{"compound": "HfZr3C2", "space_group": "P-3m1", "method": "r2SCAN", "incompressibility [GPa]": 124}
{"compound": "orthorhombic SrTh2H6", "space_group": "Immm", "method": "r2SCAN", "incompressibility [GPa]": 74}
{"compound": "hexagonal Al3BC3", "space_group": "P63/mmc", "method": "r2SCAN", "incompressibility [GPa]": 159, "experiment": "Al3BC3 (phase not stated): bulk modulus = 123 GPa (ceramic)"}
{"compound": "monoclinic Ga3VO7", "space_group": "C2", "method": "r2SCAN", "incompressibility [GPa]": 143}
{"compound": "orthorhombic Mn2SnBi", "space_group": "Pnma", "method": "r2SCAN", "incompressibility [GPa]": 57}
{"compound": "LiMn2In", "space_group": "Fm-3m", "method": "r2SCAN", "incompressibility [GPa]": 61}
{"compound": "trigonal FeSc2AlO6", "space_group": "P31m", "method": "r2SCAN+U", "incompressibility [GPa]": 193}
{"compound": "orthorhombic Ta4CoN2", "space_group": "Cmcm", "method": "r2SCAN", "incompressibility [GPa]": 288}
{"compound": "tetragonal CuBS2", "space_group": "P-42m", "method": "r2SCAN", "incompressibility [GPa]": 38}
{"compound": "orthorhombic Ti3Cr3GaGe2", "space_group": "Pnma", "method": "r2SCAN", "incompressibility [GPa]": 108}
{"compound": "orthorhombic Cs2Hg2S3", "space_group": "Amm2", "method": "r2SCAN", "incompressibility [GPa]": 11}
{"compound": "monoclinic Ba3Sr6La6Al6Re4O35", "space_group": "C2/m", "method": "r2SCAN", "incompressibility [GPa]": 165}
{"compound": "orthorhombic CuMnSiO4", "space_group": "F222", "method": "r2SCAN+U", "incompressibility [GPa]": 128}
{"compound": "trigonal PbRuTeO6", "space_group": "P-31c", "method": "r2SCAN+rVV10", "incompressibility [GPa]": 106}
{"compound": "rhombohedral SrMnF6", "space_group": "R-3", "method": "r2SCAN", "incompressibility [GPa]": 55}
{"compound": "InOsO4", "space_group": "Pnc2", "method": "r2SCAN", "incompressibility [GPa]": 209}